First-principles data

Ni6Al5Ge (Cmmm)
functional: PBEsol+DMFT
maximum long-time d-shell magnetic moment in the paramagnetic phase: 0.034 μ_B
largest equal-time local magnetic moment of any d shell: 0.932 μ_B
m*/m_band: 1.147